compound & space group & system & theory & remark & result \\
\hline
amorphous Al2O3 on an amorphous SiO2 substrate & - & O atom (bonded to 3 Al at 1.83 to 1.86 Å; 2.4 Å from the defect's centre; 4.7 Å into the amorphous Al2O3 from the interface) at an O vacancy (charge 0; 3.7 Å into the amorphous Al2O3 from the interface) in a stack & HSE06 ΔSCF & atoms' shifts narrowly missed their lab check; one small model of the interface & E_B(O 1s, with defect) − E_B(O 1s, same atom without defect) 0.14 eV \\
amorphous indium zinc oxide with an atomic In:Zn ratio of 1:3 & - & O atom (neighbours Zn at 1.92 Å (which has 3 O), Zn at 1.98 Å (4 O), In at 2.15 Å (6 O); 2.23 Å from the defect) at an O vacancy with one H 3.9 Å away (charge -1; as H on metal; the missing O was bonded to 1 In and 3 Zn; the metals nearest to the vacant site are Zn at 1.5 Å, Zn at 1.7 Å, Zn at 1.8 Å, Zn at 2.6 Å and Zn at 2.9 Å) & r2SCAN & such values missed their lab check; a learned potential made the glass; metals trap two of the electrons, and in HSE06 such forms are almost never as stable as charge +1 & ¹⁷O QCC (C_Q) 4.61 MHz; quadrupole asymmetry parameter η 0.73 \\
a single Pb adatom on monolayer 1T-PtSe2 & - & - & transition-state theory on PBEsol with r2SCAN+rVV10's prefactor & the same calculation in r2SCAN+rVV10 missed its lab check on barriers; only a scale, as the barrier is under 3 kT & site-to-site jump frequency per path along the easiest direction at 400 °C 8.3e+10 s⁻¹ \\
zinc selenide & - & Se self-interstitial, net spin 1 μB at charge +1 and 0 μB at charge 0 & DD-r2SCAN & such barriers missed their lab check, and real ones can be far lower & classical hole trapping barrier from configuration-coordinate potential energy curves, defect charge 0 before capture 0.08 eV; Marcus barrier for valence-band hole capture by the 0 charge state 0.02 eV \\
reaction Ru(tmm)(CO)3* → Ru(CO)3* + tmm* on Al-terminated RuAl(100) precovered with 6.2 CH3 per nm² & - & 1.61 nm² cell, tmm: trimethylenemethane & RPBE//rev-vdW-DF2 & a lower path may have been missed; DFT didn't follow the whole path; the saddle is mainly another motion than the bond's breaking; the reactant is unbound in this method, so this means little & forward activation barrier from the adsorbed reactant 3.31 eV \\
reaction Al(C2H5)3* → Al(C2H5)2* + C2H5* on Al-terminated γ-TiAl(110) precovered with 7.3 Br per nm² & - & 1.37 nm² cell & r2SCAN+rVV10//rev-vdW-DF2 & the same calculation in rev-vdW-DF2 missed its lab check on clean surfaces' barriers; the layer has a lower arrangement that the search missed; the saddle has no imaginary mode on a rigid slab; the surface itself rearranges; may include a further rebuilding of the surface; any barrier to entering the layer is left out; the saddle is mainly another motion than the bond's breaking; the slab's lower magnetic state isn't used & E_TS − E(gas-phase reactant) -0.87 eV \\
gallium antimonide & F-43m & interstitial Cu at the Sb core of the 90° Shockley partial, Burgers vector 1/6⟨112⟩, line along ⟨110⟩, glide plane (111), core structure: glide set, with the double-period reconstruction, one defect per 17.3 Å of line & r2SCAN & - & d_NN(Cu) at the dislocation core, q = -3 2.32 angstrom; Löwdin charge on Cu at the dislocation core in charge state -3 0.70 e; distance of the lowest-energy site from the dislocation core centre, charge state -3 2.8 angstrom; ΔV/V (Voronoi) of its most favorable site in the clean core (q = -3) 3.8 % \\
Ru(acac)2(CO)2* → Ru(acac)(CO)2* + acac* on Ru(10-15) with 5.9 Al nm⁻² preadsorbed & - & 1.69 nm² cell, acac: acetylacetonate & rev-vdW-DF2 & this method missed its lab check on clean surfaces' barriers; the barrier may be too high, as the path starts above the reactants' lowest state; an earlier saddle may be higher & forward activation barrier from the adsorbed reactant 0.50 eV; E_TS − E(gas-phase reactant) -4.03 eV \\